Computed values

When a freestanding (100)-oriented tetragonal ZrO2 (P42/nmc) thin film with a thickness of 8 cation layers (indexed on a 3.6 × 3.6 × 5.2 Å cell, 1×2 cell, bare) is calculated with one-shot HSE06 on r²SCAN+rVV10 orbitals and geometries (remark: not checked against measurements), the polymorph energy of the bulk from which the slab was cut, measured from the monoclinic (P21/c) bulk is 96.6 meV per cation.

We ran ωB97M-V//ωB97X-D3(BJ) on the gas-phase dissociative ionization e⁻ + SiMe2(OH)2 → SiMe2(OH)⁺ + OH + 2 e⁻ (remark: not checked against measurements) and found that its reaction threshold energy from thermochemistry at 0 K is 11.81 eV.

We ran r²SCAN+rVV10 on vanadium on W's site in free-standing monolayer WS2 (2H) under 2% biaxial compression and found that its preferred charge state when the Fermi level lies at the middle of the band gap is -1 e.

When the gas-phase reaction Hf(CH3O)(MeCp)2(CH3) + Si(OH)(NH2)3 → Hf(OSi(NH2)3)(MeCp)2(CH3) + CH3OH (second reactant: a molecular model of a silanol on nitride; surface modeled: silicon nitride) is calculated with ωB97M-V//ωB97X-D3(BJ), the Eckart tunneling coefficient of the highest-lying transition state at 100 °C is 1, the Eckart tunneling coefficient of the highest-lying transition state at 200 °C is 1, the Eckart tunneling coefficient of the highest-lying transition state at 300 °C is 1 and the Eckart tunneling coefficient of the highest-lying transition state at 400 °C is 1.

When the initial uptake of RuO4 with no inhibitor on bare Ru(0001) versus amorphous Al2O3 with 7.2 F per nm² (precursor at 10 Pa) is calculated with transition-state theory on r²SCAN+rVV10 (no better than guessing on published processes) (remark: this method missed its lab check on sticking probabilities; first steps on ideal surfaces, not a film's selectivity; one patch of a glass that a learned potential made; the limits are for a further step that takes 1 s or no time; the slab has a lower form; this approach missed its lab check on selectivity; uptake on Ru(0001) may be too high), the lower limit of log10 of the uptake rate on Ru(0001) over that on fluorinated Al2O3 (150 °C) is 5.9, the lower limit of log10 of the uptake rate on Ru(0001) over that on fluorinated Al2O3 (250 °C) is 5.6, the lower limit of log10 of the uptake rate on Ru(0001) over that on fluorinated Al2O3 (350 °C) is 5.3, the upper limit of log10 of the uptake rate on Ru(0001) over that on fluorinated Al2O3 (150 °C) is 15.3, the upper limit of log10 of the uptake rate on Ru(0001) over that on fluorinated Al2O3 (250 °C) is 15.7 and the upper limit of log10 of the uptake rate on Ru(0001) over that on fluorinated Al2O3 (350 °C) is 15.8.

When ScPtSi (Pnma) (r2SCAN structure, axes b < a < c) is calculated with DFT-PBEsol, the specific Sharvin conductance, (001) plane is 0.299 ×10¹⁵ S/m², the specific Sharvin conductance, (100) plane is 0.376 ×10¹⁵ S/m², the specific Sharvin conductance, (010) plane is 0.604 ×10¹⁵ S/m², the specific Sharvin conductance, (110) plane is 0.538 ×10¹⁵ S/m², the specific Sharvin conductance, (101) plane is 0.348 ×10¹⁵ S/m² and the specific Sharvin conductance, (011) plane is 0.555 ×10¹⁵ S/m².

We ran transition-state theory on HSE06-D3(BJ)//r²SCAN+rVV10 on the etch step (*O)2(*S)SiF + HF(g) + HF(g) → (*O)(*S)SiF2 + *OH + HF(g) (HF breaking the Si-O back bond, with a second HF as the proton's relay; S in place of one of the site's O neighbours) on hydroxylated α-cristobalite SiO2(101) with 4.9 single silanols per nm² (1.63 nm² cell) (remark: r2SCAN+rVV10 missed its lab check on barriers; a higher saddle may lie on the way) and found that its log10 of the rate constant (s⁻¹) from the adsorbed state at 25 °C is -17.5, its log10 of the rate constant (s⁻¹) from the adsorbed state at 250 °C is -5.0 and its log10 of the rate constant (s⁻¹) from the adsorbed state at 600 °C is 1.6.

When F_O in free-standing monolayer SnO is calculated with r²SCAN+rVV10 + spin-orbit coupling (remark: such values missed their lab check), the E(0/+) - E_VBM is 1.91 eV, the E_CBM - E(0/+) is 1.49 eV, the (+1/0) charge transition level relative to the vacuum level is -3.95 eV, the E(-/0) - E_VBM is 2.70 eV, the E_CBM - E(-/0) is 0.71 eV and the (0/-1) charge transition level relative to the vacuum level is -3.16 eV.

When SiHCl2 adsorbed on Ni/Si-terminated NiSi(111) is calculated with r²SCAN+rVV10//rev-vdW-DF2 (remark: the same calculation in rev-vdW-DF2 missed its lab check), the formation energy w.r.t. HCl(g) + SiH4(g) + H2(g) is -2.81 eV.

We ran rev-vdW-DF2 on the reaction Ru(cyclo[CH2CHCHCHCHCH])(cymene)* → Ru(cymene)* + cyclo[CH2CHCHCHCHCH]* on Ru(10-11) (cymene: p-cymene) (remark: the barrier may be too low, as DFT didn't follow the whole path; the barrier may be far too high, as the path may not begin at the reactant's lowest pose) and found that its Ru-C separation at the saddle point for the dissociating bond is 3.23 Å, its ν‡ (magnitude of the imaginary frequency, fixed slab) is 47 cm⁻¹, its net Bader charge of the adsorbate at the transition state is -0.77 e and its ΔE_ZPE‡ for the forward reaction is 0.08 eV.

We ran HSE06-D3(BJ)//r²SCAN+rVV10 on the etch reaction ZnO(s) + 2 HCl(g) + 2 NH3(g) → ZnCl2(NH3)2(g) + H2O(g) of ZnO(s) (P63mc) (remark: only r2SCAN+rVV10 has a lab check's verdict) and found that its ΔE_overall per atom removed is -1.78 eV.

When the reaction Rh(acac)(cod)* → Rh(cod)* + acac* on Rh(111) precovered with 0.6 acac per nm² (1.57 nm² cell, acac: acetylacetonate, cod: 1,5-cyclooctadiene) is calculated with harmonic transition-state theory on optB88-vdW//rev-vdW-DF2 (remark: the same calculation in rev-vdW-DF2 missed its lab check on clean surfaces' barriers; DFT didn't follow the whole path; may be too fast, as any rise to the separated fragments isn't counted), the log10 k_fwd (s⁻¹) at 200 °C is 10.2, the log10 k_fwd (s⁻¹) at 300 °C is 10.8, the log10 k_fwd (s⁻¹) at 400 °C is 11.2 and the decadic logarithm of the reactive sticking coefficient at 300 °C in the absence of blocking by the layer is 0.0.